Simulation summary

HSE06 on r²SCAN geometries gives a Zn atom (bonded to 4 O; 3.01 Å from the defect) at interstitial H (charge -1; as H on metal; nearest metals Zn at 1.6 Å, Ga at 1.9 Å, Zn at 2.7 Å, Zn at 3.0 Å and Zn at 3.6 Å) in amorphous InGaZnO4 (remark: such values missed their lab check; a learned potential made the glass; usually not the lowest form at this charge) a quadrupole coupling C_Q of ⁶⁷Zn of 19.5 MHz.